Computed values

Q: What does HSE06 on r2SCAN geometries give for an O atom (bonded to 3 Ga; 3.49 Å from the defect) at an O vacancy (charge 0; the missing O was bonded to 3 Ga; nearest metals Ga at 1.4 Å, Ga at 1.8 Å, Ga at 2.2 Å, Ga at 2.8 Å and Ga at 3.0 Å) in Ga₂O₃ with an amorphous structure (remark: such values missed their lab check; a learned potential made the glass)?
A: The quadrupole coupling C_Q of ¹⁷O is 5.60 MHz.

Q: What does HSE06 on r2SCAN+rVV10 geometries give for 2H-MoSe2 (P63/mmc) with Cl on 6.25% of the Se sites (2.0×10²¹ cm⁻³) (bulk layered crystal, periodic array of neutral dopants, at the undoped r2SCAN+rVV10 lattice, site symmetry 3m, no spin-orbit coupling) (remark: not checked against measurements)?
A: The calculated band gap of the undoped host is 1.388 eV.

Task: estimate the r2SCAN+rVV10//rev-vdW-DF2 result for the reaction Al(CH3CH(CH2)CH3)2(acac)* → Al(CH3CH(CH2)CH3)(acac)* + CH3CH(CH2)CH3* on Al/Cu-terminated θ-CuAl2(101) (acac: acetylacetonate) (remark: this method puts whole depositions too far uphill).
Answer: reaction energy (each species adsorbed separately) -0.87 eV

Task: estimate the PBEsol ΔSCF on HSE06+D3(BJ) geometries result for an O atom (bonded to 2 Hf at 1.97 to 1.98 Å with an angle of 102°; 0.0 Å from the defect's centre; 1.2 Å into the amorphous HfO2 from the interface) at an O dangling bond (backed by two Hf) (charge -1; 1.2 Å into the amorphous HfO2 from the interface) in a stack of a-HfO₂/1L-WS₂ heterostructure (remark: atoms' shifts narrowly missed their lab check; one small model of the interface).
Answer: core-level O 1s binding-energy shift (relative to the same atom without the defect) -2.45 eV, initial-state part of the O 1s shift (relative to the same atom without the defect) -1.66 eV and final-state (screening) part of the O 1s shift (relative to the same atom without the defect) -0.79 eV

Q: What does HSE06 give for Nᵢ–As_Si in 4H-carborundum (space group No. 186) (in its lowest form at each charge) (remark: not checked against measurements)?
A: The change in formation energy at a hydrostatic volume change of -1.5% (charge 0) is 261 meV, the change in formation energy at a hydrostatic volume change of +1.5% (charge 0) is -255 meV, the change in formation energy at -2% biaxial strain in the (001) plane (charge 0) is 857 meV, the change in formation energy at +2% biaxial strain in the (001) plane (charge 0) is -889 meV, the change in formation energy at -1% strain under uniaxial stress along [100] in the most favourable orientation (charge 0) is 43 meV and the change in formation energy at +1% strain under uniaxial stress along [100] in the most favourable orientation (charge 0) is -248 meV.

Task: estimate the RPBE + transition-state theory with a kT/h prefactor result for an O vacancy near the interface of HfO₂/SiO₂ on the (110) surface of Si (0.5 Å into the amorphous SiO2 from interface 1, the upper (110) face of Si against SiO2, total charge 0, reaction: Si-Si + HF → Si-F + H-Si) (remark: one path at one site in one model; not checked against measurements).
Answer: log10 of the zero-point-corrected reverse rate per second (at 125 °C) -15.4 and log10 of the zero-point-corrected reverse rate per second (at 400 °C) -3.6

Task: estimate the harmonic transition-state theory on rev-vdW-DF2 result for Cl loss from SiCl₂I₂* to give SiClI₂* and Cl* on the Si-terminated (210) facet of HfSi (axis convention b < c < a) (remark: this method missed its lab check on barriers; a pose with a barely broken bond is lower; it probably has a faster way to split).
Answer: log10 of the forward rate constant in s⁻¹ (200 °C) 11.6, log10 of the forward rate constant in s⁻¹ (300 °C) 11.9 and log10 of the forward rate constant in s⁻¹ (400 °C) 12.0

Q: What does r2SCAN+rVV10 on r2SCAN geometries give for one impact of a neutral 25 eV O atom on clean Ru(0001) (incident along the normal, aimed at a point 0.1 Å from the highest Ru atom, on a line that passes 0.10 Å from Ru at the top and 1.48 Å from Ru 2.0 Å below the top, slab at 0 K, at the moment of the greatest force on the projectile) (remark: not checked against measurements; the pseudopotentials make the closest collision's repulsion too high; one trajectory, not a mean)?
A: The potential energy (relative to the slab at rest and the projectile far away) is 21.77 eV.